DFT results

Calculations on Sb substituting for As (site 2 of 5) in In6PAs5 (P3m1) (1 in 20) with MACE-MPA-0 (machine-learned potential) yield an energy of substitution of 0.43 eV.

Calculations on a substitutional P impurity at the S site (next to 3 Re) in MoRe3S4Te4 (R3m, rhombohedral) (substituted fraction x = 1/8) with DFT-PBE (remark: doubtful: it includes the strain energy of another functional's geometry) yield an energy of substitution of 0.75 eV.

With PET-MAD-S 1.6 (machine-learned potential), we obtain for V substituting for Mo in W2MoSi6 (C222) (1 in 4) an energy of substitution of -0.24 eV.

Calculations on a substitutional Sn impurity at the Al site in B20 PtAl (P2_13, cubic) (substituted fraction x = 1/16) with DFT-r2SCAN yield an energy of substitution of 1.85 eV.